gas-phase dissociation GaMe(NiPr2)⁻ → Ga(NiPr2) + CH3⁻ by ωB97M-V//ωB97X-D3(BJ) (remark: not checked against measurements) → E_diss at 0 K 2.24 eV
gas-phase dissociation HfCl(OMe)3⁻ → HfCl(OMe)2 + OCH3⁻ by ωB97M-V//ωB97X-D3(BJ) (remark: not checked against measurements; the ion is at best metastable; a dipole-bound anion wouldn't show in this basis) → E_diss at 0 K 3.40 eV
gas-phase dissociation InMe(NHMe)⁻ → InMe + NHMe⁻ by ωB97M-V//ωB97X-D3(BJ) (remark: not checked against measurements) → E_diss at 0 K 2.44 eV
gas-phase dissociation GeCl(OEt)⁺ → Ge(OEt)⁺ + Cl by ωB97M-V//ωB97X-D3(BJ) (remark: not checked against measurements) → E_diss at 0 K 1.08 eV